First-principles data

According to WC, Ti4CO3 (space group Pm-3m, cubic) has a bulk modulus B_0 of 255 GPa. At the DFT-r2SCAN level, PdPt2Ni2Ru (space group I-4m2, tetragonal) (remark: doubtful) shows a bulk modulus B_0 of 230 GPa. At the DFT-PBEsol level, CoY2MgO6 (space group R-3, rhombohedral) shows a bulk modulus B_0 of 155 GPa. According to DFT-PBEsol, MoWTa3 (space group C2/m, monoclinic) has a bulk modulus B_0 of 242 GPa.